Simulation summary

r²SCAN run on Pd4Au3Ag2Cd3 (space group P-3m1), on the lattice of Pd4Au3Ag2In3 finished: mean nearest-neighbour (NN) spacing = 2.789 Å, d_avg (Cd site to first-shell neighbours) = 2.969 Å
GGA-PBEsol run on BiGaTe3, 2D slab finished: mean nearest-neighbour (NN) spacing = 2.733 Å, distance between the outermost atomic planes = 4.360 Å, length of lattice vector a = 4.116 Å, b-axis lattice constant = 24.43 Å, d_avg (Ga site to first-shell neighbours) = 2.720 Å
GGA-PBEsol run on AgIn (space group P-6m2), +4.5% biaxial strain in the (0001) plane, other dimensions held finished: mean nearest-neighbour (NN) spacing = 2.983 Å, smallest first-neighbour distance of indium = 2.983 Å, longest center-to-vertex distance in the In coordination polyhedron = 3.307 Å
GGA-PBEsol run on ordered W0.5Mo0.5Ge0.5Si1.5 (space group Cm), +4.5% uniaxial strain along [100], other dimensions held finished: mean nearest-neighbour (NN) spacing = 2.616 Å, smallest first-neighbour distance of germanium = 2.663 Å, longest center-to-vertex distance in the Ge coordination polyhedron = 2.744 Å